formula & system & functional & remark & result \\
\hline
Ge(100)(2×1) with two F atoms per dimer (one on each Ge) & etch step (*Ge)GeF3 + HCl(g) → *GeH + GeClF3(g) (HCl breaking the last Ge-Ge back bond; once the site has reacted with 2 F2), 1.28 nm² cell & HSE06-D3(BJ)//r²SCAN+rVV10 & not checked against measurements & adsorption energy before reaction (negative if bound) -0.34 eV; reaction energy (from the separated reactants to the separated products, at the best site found) 0.11 eV \\
hydroxylated (101) surface of α-cristobalite SiO$_{2}$, 4.9 OH nm⁻², all single silanols & reaction O-Cu(acac)* + N2H4 → O-Cu(NHNH2)* + Hacac (co-reactant's ligand exchange; following O-H* + Cu(acac)2 → O-Cu(acac)* + Hacac; the grafted Cu is bonded to one O of the surface), 1.63 nm² cell & RPBE//r²SCAN+rVV10 & not checked against measurements & adsorption energy before reaction (negative if bound) -0.59 eV; reaction energy (from the separated reactants to the separated products) -0.29 eV; reaction energy (from the separated reactants to the separated products, at the best site found) -0.33 eV; reaction energy (from the separated reactants to the adsorbed products, before desorption) 0.52 eV; desorption energy of the gaseous product -0.81 eV \\
SnF$_{4}$ (001) surface & ligand transfer F* + Hacac → acac* + HF, which hands acac to a top Sn atom (originally bonded to 6 F), 1.65 nm² cell & r²SCAN+rVV10 & not checked against measurements & adsorption energy before reaction (negative if bound) -1.55 eV; reaction energy (from the separated reactants to the separated products) -0.60 eV \\
amorphous Si$_{3}$N$_{4}$ surface terminated with 4.3 NH$_{2}$ and 4.3 NH per nm² & etch step (*N)2(*NH)Si(NH2) + H2O(g) → (*N)2(*NH)Si(OH) + NH3(g) (H2O replacing NH2), at the Si that starts bonded to N at 1.71, N at 1.71, N at 1.81 and N at 1.85 Å, whose 1.71 Å bond breaks, 1.16 nm² cell & rev-vdW-DF2//r²SCAN+rVV10 & not checked against measurements; one patch of a glass that a learned potential made; one site of one small amorphous model; the surface is metastable, as it has a lower form & adsorption energy before reaction (negative if bound) -0.67 eV \\
hydroxylated α-phase Al$_{2}$O$_{3}$(0001) at 15.3 bridging OH per nm² & reaction O-H* + SiBr4 → O-SiBr3* + HBr (first ligand exchange), 1.37 nm² cell & rev-vdW-DF2//r²SCAN+rVV10 & not checked against measurements & adsorption energy before reaction (negative if bound) -0.49 eV; reaction energy (from the separated reactants to the separated products) -0.32 eV; reaction energy (from the separated reactants to the separated products, at the best site found) -0.47 eV \\
clean bixbyite In$_{2}$O$_{3}$(111) surface & etch step *InF + HF(g) → *InF-F + H (on 1 O) (HF splitting its H-F bond; once the site has reacted with 1 HF), 1.78 nm² cell & HSE06-D3(BJ)//r²SCAN+rVV10 & not checked against measurements & adsorption energy before reaction (negative if bound) -1.13 eV; reaction energy (from the separated reactants to the product) -1.18 eV \\
hydroxylated (-111) surface of monoclinic HfO$_{2}$, bearing 2.3 terminal and 2.3 bridging OH groups per square nanometre & reaction O-H* + Sb(OEt)3 → O-Sb(OEt)2* + EtOH (first ligand exchange), 1.31 nm² cell & rev-vdW-DF2//r²SCAN+rVV10 & not checked against measurements; other bonds change too & adsorption energy before reaction (negative if bound) -2.09 eV; reaction energy (from the separated reactants to the separated products) -0.92 eV; reaction energy (from the separated reactants to the adsorbed products, before desorption) -1.88 eV; desorption energy of the gaseous product 0.97 eV \\
HfF$_{4}$ (100) surface & ligand transfer F* + HI → I* + HF, which hands I to a top Hf atom (originally bonded to 6 F), 1.52 nm² cell & HSE06-D3(BJ)//r²SCAN+rVV10 & not checked against measurements & adsorption energy before reaction (negative if bound) -0.62 eV; reaction energy (from the separated reactants to the separated products) 0.22 eV; reaction energy (from the separated reactants to the adsorbed products, before desorption) -0.17 eV; desorption energy of the gaseous product 0.39 eV \\
clean (110) surface of GaAs & reaction Ga(C2H5)3(g) → Ga(C2H5)2* + C2H5* (dissociative adsorption; Ga(C2H5)2 goes to the As atom and C2H5 to the Ga atom) at two bonded surface atoms (bare Ga and bare As), 1.35 nm² cell & r²SCAN+rVV10 & not checked against measurements & adsorption energy before reaction (negative if bound) -1.30 eV; reaction energy (from the separated reactants to the product) -1.62 eV \\
Si(111) with a monolayer of hydrogen (one H bound to each top Si) & reaction Si-H* + Ta(NMe2)5 → Si-Ta(NMe2)4* + HNMe2 (ligand exchange on a hydrogen-ended surface), 1.15 nm² cell & rev-vdW-DF2//r²SCAN+rVV10 & not checked against measurements & adsorption energy before reaction (negative if bound) -0.64 eV; reaction energy (from the separated reactants to the separated products) 0.48 eV; reaction energy (from the separated reactants to the separated products, at the best site found) 0.40 eV; reaction energy (from the separated reactants to the adsorbed products, before desorption) 0.02 eV; desorption energy of the gaseous product 0.46 eV \\
4H-polytype SiC, (0001) surface with bilayer steps, remaining dangling bonds terminated by H & reaction H(g) + NH2* → NH* + H2(g) (abstraction by a radical) at a surface C atom at a step's edge, a neighbouring C bears H, 2.62 nm² cell & rev-vdW-DF2//r²SCAN+rVV10 & not checked against measurements & adsorption energy before reaction (negative if bound) -0.18 eV; reaction energy (from the separated reactants to the adsorbed products, before desorption) -0.81 eV; desorption energy of the gaseous product 0.07 eV \\